Calculated properties

the Si-terminated fluorite NiSi2(111) / one sheet of graphene / Si-terminated fluorite NiSi2(111) junction (listed from the bottom up, matched at 3:7:3 surface cells, strained by up to 0.7%, each crystal's close-packed rows turned from the last one's by 11° then 11°, the two leads aligned, taking the sheet's zigzag rows) was studied in r2SCAN+rVV10 (remark: an idealized interface), where its sum of net atomic Bader charges in the bottom NiSi2 per unit area equals 0.1 e/nm², its net Bader charge per area of the graphene equals -0.1 e/nm² and its Bader-partitioned net charge per unit area of the upper NiSi2 equals 0.1 e/nm².